First-principles data

Calculations on the neutral N vacancy (V$_{\mathrm{N}}$) in hexagonal WN (No. 187) (in the tungsten-rich limit, using a cell of 36 atoms) with GGA-PBE yield an E$_{form}$ of -0.58 eV.